According to harmonic transition-state theory on RPBE//rev-vdW-DF2, the reaction Mo((CH3)3CN)2(N(CH3)2)2* → Mo(CH3C(CH2)(CH3)N)((CH3)3CN)(N(CH3)2)2* + H* on Mo(110) precovered with 11.4 Si per nm² (1.75 nm² cell) (remark: the surface itself rearranges; may be too fast, as any rise to the separated fragments isn't counted; the reactant is unbound in this method, so this means little) has a log10 k_fwd (s⁻¹) at 200 °C of -1.8, a log10 k_fwd (s⁻¹) at 300 °C of 0.8 and a log10 k_fwd (s⁻¹) at 400 °C of 2.6.

At the harmonic transition-state theory on rev-vdW-DF2 level, the reaction Ru(CH2CHCH2)2(cod)* + H* → Ru(CH2CHCH2)(cod)* + CH3CHCH2* on Ru(0001) (cod: 1,5-cyclooctadiene) (remark: this method missed its lab check on barriers) shows a 200 °C forward rate constant per site at unit coverages, log10(k/s⁻¹) of 1.2, a 300 °C forward rate constant per site at unit coverages, log10(k/s⁻¹) of 3.4, a 400 °C forward rate constant per site at unit coverages, log10(k/s⁻¹) of 5.0 and a log10(k_rev/s⁻¹) at 300 °C, per site at unit coverages of -15.7.